First-principles data

amorphous As2Se3, one CO2 molecule, at one cell's lowest site, centred 2.96 Å from the nearest atom of the undisturbed glass, closest contact O to As 3.15 Å, at rest
functional: r²SCAN+rVV10
remark: a learned potential made the glass
q_Bader(molecule): -0.08 e
max. bond length (molecule): 1.171 angstrom
maximum atomic displacement of the glass: 0.61 angstrom
glass strain energy: 0.04 eV

a-Nb2O5, one triplet O2 molecule, solute at rest in its lowest-energy site in one amorphous cell, centred 2.87 Å from the nearest atom of the solute-free host, minimum solute–host separation r(O–O) = 2.92 Å
functional: r²SCAN+rVV10
remark: a learned potential made the glass; the search can miss sites where the gas takes an electron or reacts
q_Bader(molecule): -0.03 e
molecular spin population as a fraction of that of the isolated molecule: 0.99
bond length r of the molecule: 1.224 angstrom
maximum atomic displacement of the glass: 0.06 angstrom
glass strain energy: 0.01 eV